Computed values

Task: estimate the r²SCAN result for Y4AgAl3 (Pmm2).
Answer: volume 25 Å³ per atom